Calculated properties

HSE06+D3(BJ) run on ScSbSe2Te (space group Cm), isolated sheet, 1 layer finished: computed smallest direct gap = 1.399 eV
DFT (r2SCAN) run on Mn2CoAl3 (space group P4/mmm), neutral Mn-on-Al antisite (12-fold site), 24-atom cell finished: mean outward shift of the defect site's first shell of neighbours = 0.009 Å, largest shift of a host atom = 0.020 Å
rVV10 run on IrCo (001) surface (space group I41/amd), 3.7 Å film finished: work function = 5.49 eV
DFT (r2SCAN) run on LiCu2Ag2Zn4 (space group Immm) finished: energy of formation = -0.06 eV/atom
DFT (PBEsol) run on V11Ru (001) surface (space group Immm), 12.5 Å film finished: surface energy = 2.92 J/m2
DFT (r2SCAN) run on Ba2Cu2HfS5 (space group C2/m) finished: lattice constant a = 13.67 Å, lattice constant b = 3.940 Å, lattice constant c = 9.187 Å
DFT (r2SCAN) run on CsKPb2Br6 (space group Amm2) finished: bulk modulus = 18 GPa
r2SCAN+D3(BJ) run on Y2Sc5GaN8 (space group C222) finished: computed widest gap near the Fermi level = 0.715 eV, computed gap between filled and empty levels = 0.715 eV
hybrid DFT (HSE06) run on Mg4CuZn, (100) surface slab, about 13 Å thick, with Cd for the outermost Mg finished: work function = 3.94 eV
hybrid DFT (HSE06) run on Ga3AlAs2Sb2 (space group Amm2) finished: computed widest gap near the Fermi level = 0.754 eV, computed gap between filled and empty levels = 0.754 eV
r2SCAN+D4 run on ZnO (001) surface (space group Pbca), 8.4 Å film finished: computed band gap = 1.60 eV; vs measured: bulk ZnO (hexagonal): band gap = 3.2 eV (300 K, direct)
DFT (PBEsol) run on Nb2V3Fe (space group P63/mmc), neutral vanadium vacancy, 36-atom cell, from the pure elements finished: defect formation energy = 2.83 eV
DFT-LDA run on B2 USb (110) surface, 10.4 Å film finished: density of states within about 0.2 eV of the Fermi level = 3.342 states/eV per atom, spin polarisation near the Fermi level = 79.49 %, largest spin moment on one atom = 2.394 μB
DFT (PBEsol) run on Cu21SiGe2 (space group Immm) finished: density of states within about 0.4 eV of the Fermi level = 0.293 states/eV per atom, shear modulus (Hill average) = 53.64 GPa, Young's modulus (Hill average) = 145.0 GPa, highest zone-centre vibration of the computed cell = 281.2 cm⁻¹, energy of mixing from Cu7Si and Cu7Ge in the Fm-3m structure = -0.537 meV/atom, Poisson's ratio (Hill average) = 0.352
PET-OMat-S+D3(BJ) (machine-learned potential) run on SrCa2Te3 (space group Immm) finished: lowest optical phonon at the zone centre (negative if imaginary) = 64.58 cm⁻¹
MS0 run on InAl5As6 (space group R3), neutral indium self-interstitial, 24-atom cell (remark: doubtful) finished: net spin moment of the cell = 0.446 μB, largest spin moment on one atom = 0.023 μB